DFT results

[PBEsol] YAu₅ in F4̄3m, neutral V_Y, 24-atom cell: density of states N(E) averaged over approximately EF ± 0.4 eV = 0.418 states/eV per atom
[N12] Zr₃Ta₂WC₆ in P1, neutral Cᵢ, 36-atom cell: density of states N(E) averaged over approximately EF ± 0.4 eV = 0.291 states/eV per atom
[LDA] YGa₃Al₂ in P3̄m1, neutral V_Y, 36-atom cell (remark: doubtful): density of states N(E) averaged over approximately EF ± 0.4 eV = 0.395 states/eV per atom
[PBEsol] Co₁₃Ga₃ in Amm2, Si_Ga (next to 11 Co and 1 Ga), 1 in 6: density of states N(E) averaged over approximately EF ± 0.4 eV = 1.138 states/eV per atom, DOS spin polarization near EF = -51.83 %, total magnetization of the cell = 33.86 Bohr magnetons, largest atomic spin magnetic moment = 1.714 Bohr magnetons